| crystal | space group | system | expt. | theory | result |
|---|---|---|---|---|---|
| monoclinic Si$_4$GeSn$_3$ | P2, no. 3 | +2.4% uniaxial deformation along [001], cell otherwise fixed | - | GFN1-xTB (tight binding) | lowest zone-centre optic mode frequency (negative when imaginary) 38.39 1/cm |
| rhombohedral Cu$_3$Sn$_2$S$_2$ | R$\bar{3}$m, no. 166 | - | - | PBEsol | density of electronic states g(E) within roughly 0.2 eV on either side of the Fermi level 0.435 states/eV per atom; modulus of rigidity (Hill average) 24.51 GPa; Hill-averaged Young's modulus 65.21 GPa; elastic stiffness constant C$_{11}$ 90.07 GPa; elastic stiffness constant C$_{12}$ 40.04 GPa; elastic stiffness constant C$_{13}$ 45.80 GPa |
| 10H-SiC | P3m1, no. 156 | - | a = 3.08, c = 25.18 Å (10H); SiC (hexagonal, P63mc): density = 3.2 g/cm³ (300 K) | r2SCAN | lattice parameter a 3.078 Å; cell length c 25.18 Å; mass density 3.222 g/cc; average nearest-neighbour interatomic distance 1.885 Å; minimum first-shell coordination distance d$_{min}$ of Si 1.884 Å; longest Si–X distance (X = first-shell neighbor) 1.894 Å |
| Ge5C3 | I-42m | - | - | optB88-vdW | volume 15.1 Å³/atom |